formula, symmetry, method, bulk modulus [GPa]
AlC₂PbSc₄, P6̄m2, HSE06, 96